S_Al substitutional defect at the RuAl(110)/Ti(0001) coincidence-lattice interface, 1 solute per 1.26 nm², 10:18 surface unit cell match, twist angle 5.3°, Ti strain -2.2% and -4.2% by r2SCAN meta-GGA (remark: not checked against measurements; an idealized interface, with no sites tried inside the Ti; the conductor would break within itself first) -> free-surface segregation energy from a substitutional site in bulk RuAl (negative if bound) (solute on the Ti fracture surface) -1.91 eV